DFT results

Formula & Case & Method & Remark & Average length of the bonds undergoing the stretching vibration [angstrom] \\
\hline
hydroxylated (101) face of α-cristobalite SiO₂ with 4.9 OH nm⁻² present as single silanols & band of the O-H stretch of OH bonded to Si (one mode per cell) at the reacting site after the step Mg-O-H* + HfCl4 → Mg-O-HfCl3* + HCl (earlier: MgCp2 binds at O-H and loses Cp as CpH, then H2O replaces the grafted group's Cp with OH, releasing CpH), in-plane cell area of 1.6 nm² & GGA-PBEsol & the product may have lower forms & 0.971 \\